- Mo3Si (Pm-3n), vanadium diffusion via vacancies, on Mo's site, paired with a vacancy of Mo: r2SCAN meta-GGA (remark: not checked against measurements) binding energy of the solute–vacancy pair (positive values mean binding) -0.04 eV
- HfC (Fm-3m), lanthanum diffusion via vacancies, on Hf's site, paired with a vacancy of Hf: r2SCAN meta-GGA (remark: not checked against measurements) binding energy of the solute–vacancy pair (positive values mean binding) 2.32 eV
- RhSi (Pnma), cobalt diffusion via vacancies, on Si's site, paired with a vacancy of Si, axes b < a < c: optB86b-vdW on r2SCAN geometries (remark: not checked against measurements) binding energy of the solute–vacancy pair (positive values mean binding) 0.17 eV
- OsAl (Pm-3m), rhenium diffusion via vacancies, on Al's site, paired with a vacancy of Al: RPBE on r2SCAN geometries (remark: not checked against measurements; in the lowest pair an atom of Os has filled the Al vacancy and left its own site empty) binding energy of the solute–vacancy pair (positive values mean binding) 0.36 eV
- RuTi (Pm-3m), La migration by the vacancy mechanism, starting from La on Ru's site and a vacancy of Ru, whose lowest pair has La moved to Ti's site: optB86b-vdW on r2SCAN geometries (remark: not checked against measurements; a structure wasn't relaxed in its final electronic state; may not be converged with the cell's size; the host rearranges differently round the pair and the lone vacancy) binding energy of the solute–vacancy pair (positive values mean binding) 1.30 eV
- RhAl (Pm-3m), Pd migration by the vacancy mechanism, on Rh's site, paired with a vacancy of Rh: RPBE on r2SCAN geometries (remark: not checked against measurements) binding energy of the solute–vacancy pair (positive values mean binding) 0.14 eV
- Ni2Si (Pnma), manganese diffusion via vacancies, on Ni's site, paired with a vacancy of Ni, axes b < a < c: RPBE on r2SCAN geometries (remark: not checked against measurements) binding energy of the solute–vacancy pair (positive values mean binding) 0.16 eV
- NbSi2 (P6222), cadmium diffusion via vacancies, on Si's site, paired with a vacancy of Si: r2SCAN meta-GGA (remark: not checked against measurements) binding energy of the solute–vacancy pair (positive values mean binding) 0.25 eV
- NiSi2 (Fm-3m), calcium diffusion via vacancies, on Si's site, paired with a vacancy of Si: optB86b-vdW on r2SCAN geometries (remark: not checked against measurements) binding energy of the solute–vacancy pair (positive values mean binding) 1.12 eV
- TaSi2 (P6222), beryllium diffusion via vacancies, on Si's site, paired with a vacancy of Si: optB86b-vdW on r2SCAN geometries (remark: not checked against measurements) binding energy of the solute–vacancy pair (positive values mean binding) -0.09 eV
- Ru2Al3 (I4/mmm), silicon diffusion via vacancies, on Al's site, paired with a vacancy of Al: optB86b-vdW on r2SCAN geometries (remark: not checked against measurements) binding energy of the solute–vacancy pair (positive values mean binding) 0.14 eV
- Ni2Al3 (P-3m1), bismuth diffusion via vacancies, on Al's site, paired with a vacancy of Al: r2SCAN meta-GGA (remark: not checked against measurements; the host rearranges differently round the pair and the lone vacancy; in the lowest pair an atom of Ni has filled the Al vacancy and left its own site empty) binding energy of the solute–vacancy pair (positive values mean binding) 1.21 eV